K4SnTe2Se2 (No. 62) by r²SCAN+rVV10 shifted to the HSE06 gap -> RI at 589 nm (along a) 2.40, nb(589 nm) 2.24, refractive index at 589 nm for light polarized along c 2.39